With r2SCAN meta-GGA, we obtain for Zr3O2 (Cmc21, #36) a ρ_calc of 6.86 g cm⁻³, a formation energy with respect to competing phases of 19 meV per atom, a cohesive energy of 6.89 eV atom⁻¹ and a Fermi-level density of states of 0.11 per eV per atom.